First-principles data

[DD-RSH-CAM] As2Se3 (C2/m), C on As's site, on the 4i site with 3 Se neighbours at a mean 2.47 Å (remark: this method missed its lab check): maximum stable charge state, q_max = 1 e, lowest stable net charge = -1 e
[r²SCAN] P at the coincidence interface of Ru(0001) with Ti-terminated TiN(111), one solute atom per 1.01 nm², matched at 16:13 surface cells, rotated by 13.9°, TiN strained by 0.3% and 0.3% (remark: not checked against measurements; an idealized interface, with no sites tried inside the TiN): impurity segregation energy from substitutional solution in bulk ruthenium, energetically most favourable site (negative if bound) = -1.39 eV
[BEEF-vdW on rescaled rev-vdW-DF2 geometries] F_Al defect 5.5 Å beneath the Al-terminated (110) surface of γ-TiAl, indices of the four-atom cell, F relaxes off the site (remark: the same calculation in rev-vdW-DF2 missed its lab check on pure metals): substitution energy ΔE_sub (F source: HF gas minus 0.5 H2, Al sink: solid Al) = 1.83 eV
[HSE06 ΔSCF on r2SCAN+rVV10 geometries] Si0.5Ge0.5(100)-(2×1), with one H on each dimer atom, N atom (in N2, which has no bond to the surface; bonded to N; one of 2 alike) of reacted N2O (split into N2 (with no bond to the surface) and O (on Si)), coverage 0.82 per nm² (remark: one random arrangement of the alloy; other products may be lower; less sure, as electrons probably drifted into a level that the hole pulls down; a charge-transfer final state, so the main line may lie higher): N 1s binding energy (referenced to the vacuum level of the adsorbate-free surface, calibrated to one measured line) = 406.28 eV
[DLPNO-CCSD(T)/CBS//B3LYP-D4 plus ωB97M-V/SMD solvation] water attack on SiH(OH)2–OSiH3 (molecular model of hydridosilsesquioxane) in the aqueous phase with cleavage of the Si–O bond, 3 further explicit waters, in pure water, associative path (remark: this method missed its lab check): Δ‡G at 25 °C (greatest increase from the reactants or any preceding local minimum) = 93.9 kJ/mol, log10 of the pseudo-first-order Eyring rate constant per bond in s⁻¹ at 25 °C in pure water = -3.7
[GGA-PBEsol] otherwise H-covered Si(001)-2×1, band of the antisymmetric Si-H stretch of SiH2 bonded to Ge and Si (one mode per cell) at the reacting site after the step Si2H6(g) → Si2H5* + H* (at the two atoms of one dimer (bare Si and bare Ge)), 2.4 nm² cell (remark: not checked against measurements; the product may have lower forms): infrared band strength per cell for out-of-plane polarisation = 3.8 km/mol
[a mean-field microkinetic model on RPBE//rev-vdW-DF2 (worse than guessing on published processes)] thermal ALD of Al3Sc on Al/Sc-terminated Al3Sc(111) using ScBr3, AlI3 and H2 in sequence, doses: 10 Pa for 2 s then 100 Pa for 10 s then 100 Pa for 10 s, with 5 s purges (remark: this model missed its lab check; etching; that may be false, as this functional puts deposition too far uphill; the amount may depend on the film's assumed reach): net growth per cycle (GPC) of Al at 300 °C = -11 atoms/nm², net growth per cycle (GPC) of Sc at 300 °C = -3.8 atoms/nm², net growth per cycle (GPC) of Al at 400 °C = -11 atoms/nm², net growth per cycle (GPC) of Sc at 400 °C = -3.8 atoms/nm²
[r2SCAN with spin–orbit coupling + Boltzmann transport with a constant mean free path] Hg2AsF6 (C2/m), r2SCAN structure, axes a < c < b (remark: the same calculation in r2SCAN missed its lab check; without dispersion, so weakly bound layers or chains may lie too far apart; so anisotropic that a polycrystal's value can lie far from the mean; numerically unsure, as it hardly conducts in one direction): apparent carrier concentration from the magnitude of the mean Hall coefficient at 295 K = 0.254 ×10²² cm⁻³
[PBEsol on r2SCAN+rVV10 geometries] anatase TiO2 with 1 Al for Ti and 1 P for Ti in 8 formula units, lowest arrangement found, stress-free, space group P1, the ideal anatase cell's axes a ≤ b (remark: not checked against measurements): average BEC of P along a = 4.31 e, average Born effective charge of P along the b axis = 4.81 e, average dynamical effective charge of phosphorus in the c direction = 4.28 e, average BEC of O along a = -2.77 e, average Born effective charge of O along the b axis = -2.56 e, average dynamical effective charge of oxygen in the c direction = -2.39 e
[optB86b-vdW on r2SCAN geometries] MoSi2 (I4/mmm), dissolved Ru, rich limits set by the pure elements or spontaneous vacancies, ignoring other compounds (remark: not checked against measurements; may not be converged with the cell's size; this route is in doubt): Q_int (equilibrium, Mo-rich, from the most stable site) = 6.68 eV, Q_int (equilibrium, Si-rich, from the most stable site) = 8.06 eV
[r²SCAN] Σ3 (111)[1-10] symmetric tilt grain boundary in bcc W: shortest W–W interatomic distance = 2.49 Å
[transition-state theory on r2SCAN+rVV10] amorphous Si3N4 with 4.3 NH2 and 4.3 NH per nm², reaction [C5H7O2]* + Ru(dmbd)(CO)3 → [C5H7O2]Ru(dmbd)(CO)2* + CO (Ru(dmbd)(CO)3 = tricarbonyl(2,3-dimethylbutadiene)ruthenium) at a full inhibitor layer of acetylacetone (enol) (bound by Hacac + NH2* → C5H7O2* + NH3; 3.4 per nm²), 1.16 nm² cell, gas at 10 Pa (remark: not checked against measurements; an unconfirmed saddle; its edge-sharing tetrahedra may be unusually reactive; one patch of a glass that a learned potential made; the slab has a lower form; with estimated vibrations): common logarithm of the net per-site reaction rate in s⁻¹ at 150 °C, competition from other reactions ignored = -13.0, common logarithm of the net per-site reaction rate in s⁻¹ at 250 °C, competition from other reactions ignored = -10.6, common logarithm of the net per-site reaction rate in s⁻¹ at 350 °C, competition from other reactions ignored = -9.0
[RPBE on r2SCAN+rVV10 geometries] lone iron atom on a free-standing one-layer 1T-PtS2 membrane with one missing S atom in the top face (remark: the same calculation in r2SCAN+rVV10 missed its lab check; a lower state that displaces an atom of the sheet isn't counted): binding energy at the global-minimum site with respect to the free atom, positive if bound = 3.22 eV, energy of the most strongly bound site measured from the adatom state on the pristine sheet = -1.57 eV
[transition-state theory on optB88-vdW//r2SCAN+rVV10] bare Ru(0001), reaction SiMe2Cl2 → C2H5Cl2Si* + H* (by C-H scission; SiMe2Cl2 = dichlorodimethylsilane), 1.01 nm² cell, gas at 10 Pa (remark: r2SCAN+rVV10 missed its lab check on sticking probabilities; assumes that the H is carried off): common logarithm of the net per-site reaction rate in s⁻¹ at 150 °C, competition from other reactions ignored = 1.6, common logarithm of the net per-site reaction rate in s⁻¹ at 250 °C, competition from other reactions ignored = 1.2, common logarithm of the net per-site reaction rate in s⁻¹ at 350 °C, competition from other reactions ignored = 1.0, common logarithm of the net per-site reaction rate in s⁻¹ at 450 °C, competition from other reactions ignored = 0.9
[HSE06 on r2SCAN geometries] amorphous InGaZnO4 (a-InGaZnO4), O atom (neighbours Ga at 1.84 Å (which has 4 O), In at 2.17 Å (6 O), In at 2.22 Å (6 O), In at 2.59 Å (6 O); 3.96 Å from the defect) at an O vacancy holding one H (charge +1; as H on metal; the missing O was bonded to 2 Ga and 1 Zn; nearest metals Zn at 2.2 Å, Ga at 2.2 Å, Ga at 2.4 Å, Zn at 2.8 Å and Ga at 3.2 Å) (remark: such values missed their lab check; a learned potential made the glass): ¹⁷O quadrupole coupling C_Q (eQV_zz/h) = 4.59 MHz, EFG tensor asymmetry = 0.08
[r2SCAN ΔSCF on r2SCAN+rVV10 geometries] clean RuAl(110) surface, Cl atom (bonded to Al and 2 Ru of the surface) of reacted AlMe2Cl (split into C2H6Al (on Ru) and Cl (on Al and Ru)), coverage 1.00 per nm² (remark: its lab check passed, but had no case like this; other products may be lower): Cl 2p3/2 core-level binding energy relative to EF (calibrated against one experimental peak) = 198.85 eV